Within HSE06 on r2SCAN geometries, an O atom (bonded to 2 In and 1 Ga; 2.95 Å from the defect) at interstitial H (charge -1; as a hydroxyl; nearest metals In at 2.6 Å, In at 2.6 Å, Ga at 2.7 Å, Ga at 2.8 Å and In at 2.8 Å) in low-density amorphous InGaZnO4 (5.24 g/cm³) (remark: such values missed their lab check; a learned potential made the glass; metals trap two of the electrons, and in HSE06 such forms are almost never as stable as charge +1) is found to have a ¹⁷O C_Q of 3.73 MHz.